DFT results

## a-InGaZnO$_4$, O atom (bonded to 1 In and 3 Zn; 3.52 Å from the defect) at interstitial H (charge +1; as a hydroxyl; nearest metals Zn at 2.2 Å, Ga at 2.3 Å, In at 2.4 Å, In at 2.6 Å and Zn at 2.7 Å)
r2SCAN results
remark: not checked against measurements; a learned potential made the glass; without the cell's charged background, about 0.2 eV higher per unit of positive charge; with the core hole its sign may differ
initial-state chemical shift of the O 1s binding energy from its mean in the defect-free film: 0.07 eV
initial-state ΔBE(O 1s) vs. the same atom without the defect: 0.16 eV